- InS (space group P6_3/mmc): LDA calculated minimum direct band gap 0.550 eV [lab value: InS (β, orthorhombic): smallest direct gap 2.58 eV]